Simulation summary

formula  space group  system  method  remark  result
vapor-phase conversion of WHBr4 and BH3 into WH2Br3 and BH2Br by exchange of ligands  -  -  ωB97X-D3(BJ) (ωB97X-V for some structures)  -  transition-state entropy at 298 K and 1 bar (relative to the separated reactants, doublet path, step 2 of 2) -158.4 J/(mol K); zero-point contribution to the transition-state enthalpy (relative to the separated reactants, doublet path, step 2 of 2) 7.4 kJ/mol
a-InGaZnO (In:Ga:Zn = 2:1:3)  -  O atom (bonded to 2 In and 1 Zn; 3.60 Å from the defect) at interstitial H (charge +1; as a hydroxyl; nearest metals In at 2.5 Å, In at 2.7 Å, In at 2.8 Å, Zn at 2.9 Å and Zn at 3.1 Å)  r2SCAN  not checked against measurements; a learned potential made the glass; without the cell's charged background, about 0.2 eV higher per unit of positive charge; with the core hole its sign may differ  initial-state O 1s binding-energy shift (relative to its element's mean in the defect-free film) -0.44 eV; initial-state O 1s binding-energy shift (relative to the same atom without the defect) 0.10 eV
C substituting for Si at the coincidence interface of C54 TiSi2(001) with N-terminated wurtzite AlN(000-1)  -  one solute atom per 0.79 nm², matched at 4:9 surface cells, rotated by 0.1°, AlN strained by 2.5% and 1.9%, with a the shortest axis and c the longest  r2SCAN  not checked against measurements; an idealized interface, with no sites tried inside the AlN; a lower, rearranged form isn't counted; the solute relaxes over 1 Å off that site  segregation energy from its most stable form, off the lattice sites beside an empty Si site, in bulk TiSi2 (negative if bound) (most stable site) -2.05 eV
planar-constrained hexagonal h-GaN with 33.3% of the cations replaced by Gd  -  wz (0001) in-plane lattice, ε_∥ = +1%, 1 SQS, Ga32Gd16N48  HSE06 on r2SCAN+rVV10 geometries  not checked against measurements  energy relative to the wurtzite film 320.2 meV per formula unit
α-Al2O3  -  point defect Ru(Al), charge +2, spin 3/2, about C3 symmetry, nucleus: Al with 6 O at 1.82 to 2.05 Å, 3.6 Å from the atom with the most spin, mean of 3 alike  DD-PBE0 on HSE06 geometries  -  quadrupole coupling eQVzz/h of ²⁷Al 4.12 MHz; net spin on the atom (in its Voronoi cell) 0.004 electrons
cubic Sc2O3  Ia-3, no. 206  V(O)–H(i) complex, C1 geometry, q = -1  PBEsol at r2SCAN's lattice  -  mean distance from H to 2 Sc neighbours (for the defect's H, 80-site cell, one k-point) 2.015 Å
Si3Ge (P-4m2) with Bi on 1.04% of the Si sites (3.8×10²⁰ cm⁻³)  -  ordered alloy, periodic array of neutral dopants, site beside 2 Si and 2 Ge, at the undoped r2SCAN lattice, site symmetry mm2  r2SCAN  not checked against measurements; another form is close in energy, and other methods may prefer it  mean nearest-neighbor distance of Bi 2.646 Å; shortest nearest-neighbor distance of Bi 2.626 Å; longest nearest-neighbor distance of Bi 2.666 Å; displacement of Bi from the lattice site 0.01 Å; mean nearest-neighbor distance of the replaced atom in the undoped host 2.379 Å
oxygen vacancy with an added hydrogen atom near the interface of SiO2 deposited on the polar faces of GaN  -  1.2 Å into amorphous SiO2 from interface 1 (Ga face, (0001), of GaN)  HSE06  one site in one model; includes a wider rearrangement of the stack; not checked against measurements  binding energy (positive if bound) relative to a free H atom (charge +1 before and after) 3.47 eV; binding energy (positive if bound) relative to a free H atom (Fermi level at the CBM of GaN) 2.93 eV
low-cristobalite SiO2(101) (single-silanol coverage: 4.9 nm⁻²)  -  band of the O-H stretch of weakly hydrogen-bonded OH bonded to Si (the lower in wavenumber of 2 such; one mode per cell) at the reacting site after the step Sn-O-H* + HfCl4 → Sn-O-HfCl3* + HCl (earlier: SnCl4 binds at O-H and loses Cl as HCl, then H2O replaces the grafted group's Cl with OH, releasing HCl (three times)), cell area 1.6 nm²  rev-vdW-DF2  not checked against measurements; the product may have lower forms  infrared intensity (per cell, field normal to the surface) 230 km/mol
a-InGaZnO (In:Ga:Zn = 1:4:1)  -  Ga atom (bonded to 5 O; 3.94 Å from the defect) at an O vacancy holding one H (charge -1; as H on metal; the missing O was bonded to 2 Ga and 1 Zn; nearest metals Zn at 1.6 Å, Ga at 1.7 Å, Ga at 1.9 Å, Ga at 3.2 Å and Ga at 3.2 Å)  HSE06 on r2SCAN geometries  such values missed their lab check; a learned potential made the glass; metals trap two of the electrons, and in HSE06 such forms are almost never as stable as charge +1  quadrupole coupling C_Q of ⁷¹Ga 10.3 MHz
Ru(CO)4* → Ru(CO)3* + CO* step on Al-terminated RuAl(100) already holding 7.4 CO* per nm²  -  surface cell area 1.07 nm²  RPBE//rev-vdW-DF2  -  energy of the transition state relative to the gas-phase reactant -0.03 eV; energy of the transition state less that on the clean surface, both relative to the gas 1.91 eV
interface-adjacent O interstitial in the HfO2/GaN(0001) heterostructure  -  4.4 Å on the HfO2 side of interface 2 (N-face GaN(000-1)/a-HfO2), bonded to 3 Hf + 1 O at charge 0 and to 4 Hf at charge -2  r2SCAN  one site in one model; includes a wider rearrangement of the stack; not converged with the cell's size; the same calculation in HSE06 missed its lab check  transition level above valence band of GaN (0/-2) 0.45 eV
the reaction CH3OH* → CH2OH* + H* on Mo(321) precovered with 9.0 CO per nm²  -  1.11 nm² cell  harmonic transition-state theory on r2SCAN+rVV10//rev-vdW-DF2  the same calculation in rev-vdW-DF2 missed its lab check on clean surfaces' barriers; the layer has a lower arrangement that the search missed; the search may have missed a lower arrangement of the layer  log10 of the forward rate constant in s⁻¹ (200 °C) 0.5; log10 of the forward rate constant in s⁻¹ (300 °C) 2.5; log10 of the forward rate constant in s⁻¹ (400 °C) 4.0
Cr(CO)4(PF3) → Cr(CO)4 + PF3 (gas phase)  -  -  r2SCAN-D4//ωB97X-D3(BJ)  not checked against measurements  bond dissociation energy at 0 K 1.65 eV
gas-phase abstraction Rh(cod)Cp + F → Rh(cyclo[CH2CH2CHCHCH2CHCHCH])Cp + HF  -  cod: 1,5-cyclooctadiene  ωB97M-V//ωB97X-D3(BJ)  -  Eckart tunneling factor at the highest transition state (100 °C) 1; Eckart tunneling factor at the highest transition state (200 °C) 1; Eckart tunneling factor at the highest transition state (300 °C) 1; Eckart tunneling factor at the highest transition state (400 °C) 1
hydrogen interstitial near the heterointerface of an amorphous La2O3 film on amorphous SiO2  -  z = 4.0 Å into a-La2O3 (z = 0 at interface 1), nearest bonded atoms 1 O at q = +2 and 2 La at q = -1  HSE06  one site in one model; the glass itself may hold the carrier; not converged with the cell's size; its depth differs with its charge; this method missed its lab check  transition level above valence band of amorphous La2O3 (+2/+1) 0.75 eV; transition level below conduction band of amorphous La2O3 (+2/+1) 3.97 eV; transition level above valence band of amorphous SiO2 (+2/+1) 2.88 eV; transition level below conduction band of amorphous SiO2 (+2/+1) 4.60 eV
individual Ta adatom at the Ru(0001) B-step with triangular microfacets  -  -  transition-state theory on RPBE with PBEsol's prefactor  the same calculation in r2SCAN+rVV10 missed its lab check on barriers  rate per path of hopping along the step's foot (25 °C) 31 s⁻¹; rate per path of hopping along the step's foot (100 °C) 4500 s⁻¹; rate per path of hopping along the step's foot (250 °C) 1.3e+06 s⁻¹; rate per path of hopping along the step's foot (400 °C) 3e+07 s⁻¹
wurtzite AlN  P63mc  Sc on Al's site next to a vacancy of Al, charge -1, spin 1, about Cs symmetry, nucleus: N with 4 Al at 1.89 to 1.90 Å, 2.91 Å from the atom with the most spin, mean of 2 alike  HSE06  -  isotropic ¹⁴N hyperfine coupling a 1.77 MHz; axial ¹⁴N hyperfine coupling b (A∥ = a + 2b) 0.92 MHz; quadrupole coupling eQVzz/h of ¹⁴N -0.04 MHz; net spin on the atom (in its Voronoi cell) 0.030 electrons; net s spin on the atom (in its PAW sphere) 0.002 electrons; net p spin on the atom (in its PAW sphere) 0.022 electrons
surface reaction Ir(CH2CHCH2)2* + O* ⟶ Ir(CH2CHCH2)* + CH2CH(CH2)O* on the Ir(111) slab  -  -  rev-vdW-DF2  the saddle is only one stage's, and another may be higher; a lower path, on which other bonds change too, may exist; the barrier may be far too high, as the path may not begin at the reactant's lowest pose; DFT didn't follow the whole path  Ir-C distance in the transition state (breaking bond) 2.17 Å; C-O distance in the transition state (forming bond) 2.02 Å; magnitude of the transition state's imaginary frequency (rigid slab) 408 cm-1; net Bader charge on the adsorbate in the transition state -0.41 e; zero-point correction to the forward barrier 0.00 eV
out-diffusion of nitrogen at the (100) face of tungsten  -  from the preferred subsurface site in the top 2.15 Å to the preferred adsorption site, at 1.2 N atoms per nm²  rev-vdW-DF2 + harmonic transition-state theory  this method missed its lab check  log10 of the rate constant in s⁻¹ (200 °C) -9.1; log10 of the rate constant in s⁻¹ (300 °C) -5.2; log10 of the rate constant in s⁻¹ (400 °C) -2.5
F on O's site in amorphous Ga-Zn oxide (Ga:Zn = 2:1)  -  at an O site originally bonded to Ga at 1.83 Å, Ga at 1.94 Å, Zn at 2.09 Å  DD-PBE0  a learned potential made the glass; not checked against measurements; one site in one model  Fermi level, counted upwards from the conduction band minimum, at which the ion takes two electrons and parts into a neutral O vacancy and a distant ion (charge +1) -0.40 eV
amorphous In-Ga-Zn oxide (In:Ga:Zn = 1:1:2)  -  O atom (bonded to 1 Ga and 3 Zn at 1.82 to 2.07 Å), defect-free, quenched sample 7  r2SCAN with semicore states  such values missed their lab check; a learned potential made the glass  quadrupole coupling C_Q of ¹⁷O -2.54 MHz
a-InGaZnO (In:Ga:Zn = 1:3:6)  -  12 O atoms (those within 4 Å of the defect) at an O vacancy (charge 0; the missing O was bonded to 1 Ga and 3 Zn; nearest metals Zn at 1.7 Å, Zn at 1.7 Å, Zn at 1.9 Å, Ga at 2.1 Å and Ga at 3.3 Å)  r2SCAN  not checked against measurements; a learned potential made the glass  mean initial-state O 1s binding-energy shift (relative to the same atoms without the defect) 0.04 eV
pristine Al(111)  -  ordered monolayer of the carboxylic acid C7H5F9O2 (R-COOH → RCOO* + ½ H2, R = 1H,1H,2H,2H-perfluorohexyl)  BEEF-vdW on rev-vdW-DF2 geometries  not checked against measurements; a thicker slab binds a little more weakly; a small difference, which magnifies errors  reaction energy per added molecule (on going from 2.42 to 2.90 per nm², negative if favourable) -1.8 eV; reaction energy per added molecule (on going from 2.90 to 3.63 per nm², negative if favourable) -2.5 eV
reaction NiCp(NO)* → Ni(cyclo[CCHCHCHCH])(NO)* + H* on Al/Ni-terminated NiAl(110) precovered with 22.4 Ni per nm²  -  surface cell area 0.94 nm²  harmonic transition-state theory on optB88-vdW//rev-vdW-DF2  the same calculation in rev-vdW-DF2 missed its lab check on clean surfaces' barriers; the surface itself rearranges; the layer rearranges into a higher form than its reference, and a lower one may exist; may be too fast, as any rise to the separated fragments isn't counted  log10 of the reaction probability per collision from the gas (300 °C) 0.0
the aqueous oxidation of the Ge-Ge bond of Ge(OH)2-Ge on an edge of a ten-atom cage cut from germanium and capped with H, as on a (100) face (a cluster model of germanium) by peracetic acid  -  3 further explicit waters, etchant at 1 mol/L, multistep oxidation  LC-ωPBE-D3(BJ)/SMD//B3LYP-D4  this method missed its lab check  Gibbs energy of the product complex relative to the separated reactants (25 °C) -360.2 kJ/mol
Hf0.5Zr0.5O2:Ca (Pca2₁, 6.25% cation-site substitution, 3.12% of O sites vacant for charge balance)  -  +2% biaxial strain relative to the polar phase's (111) plane, lowest-energy orientation for this phase, one Hf15Zr15Ca2O62 SQS cell  r2SCAN+rVV10  not checked against measurements  energy relative to the polar Pca21 film 0.0 meV per formula unit
Si(100)-(2×1):H,NH2 with one of each on every dimer and all NH2 along the same edge of the row  -  surface Si atom (bonded to H and 2 Si, and to C of the adsorbate; 1.6 Å below the adsorbate-free surface's top heavy atom) beside reacted hexafluoroacetylacetone (enol) (inserted into a surface Si-Si bond), coverage 0.85 × 10¹⁴ cm⁻²  HSE06 ΔSCF on r2SCAN+rVV10 geometries  its lab check passed, but had no case like this; other products may be lower  core-level Si 2p3/2 binding energy (from the vacuum level of the adsorbate-free surface, calibrated to one measured line) 104.21 eV; core-level Si 2p3/2 binding-energy shift (relative to the substrate's own line) 0.85 eV
plasma-free ALD of Cu onto Cu(111) from [Cu{MeC(NMe)2}]2 and N2H4, dosed in that order  -  doses: 10 Pa for 2 s then 100 Pa for 10 s, with 5 s purges, Me-amd: N,N'-dimethylacetamidinate  a mean-field microkinetic model on optB88-vdW//rev-vdW-DF2 (worse than guessing on published processes)  this model missed its lab check; the precursor already loosens a ligand as it lands; the model has no sink for the precursor's carbon, so any that stays limits growth; unlimited, CVD-like growth from an endless supply of gas, with solid Cu3N (which is unstable to its elements at 300 °C, and so stands for an impure film) favoured  net Cu growth per cycle (100 °C) 0.34 atoms/nm²
wurtzite GaN  P63mc, no. 186  Mn(Ga)–V(Ga) complex, charge -2, spin 3/2, about Cs symmetry, nucleus: Mn with 4 N at 1.72 to 1.99 Å, part of the defect and with the most spin  DD-PBE0 on HSE06 geometries  transition-metal guests' couplings missed their lab check; may be spin-contaminated; the orbital term is left out, and may be large  isotropic ⁵⁵Mn hyperfine coupling a -99.4 MHz; axial ⁵⁵Mn hyperfine coupling b (A∥ = a + 2b) -53.5 MHz
vapor-phase conversion of PtHCl(CO)2 and BH3 into PtH2(CO)2 and BH2Cl by exchange of ligands  -  -  ωB97X-D3(BJ)  -  Pt-H distance (new bond in the first product) 1.60 Å; Pt-H Mayer bond order (new bond in the first product) 0.85; Hirshfeld charge on the Pt in the first product 0.11 e
Si_C near the nitrided SiO2/4H-SiC(11-20) interface  -  6.8 Å into the 4H-SiC from interface 2, at a site bonded to 4 Si, Fermi level at the VBM of 4H-SiC, against Si and graphite  HISS  one site in one model; not checked against measurements  formation energy (charge +2) 3.93 eV; formation energy (charge +1) 3.92 eV; formation energy (charge 0) 4.37 eV